Compound & Symmetry & System & Functional & Volume per atom [Å3/atom] \\
\hline
BaYGaO$_{4}$ & Pnma & non-spin-polarized & r2SCAN+U & 13.5 \\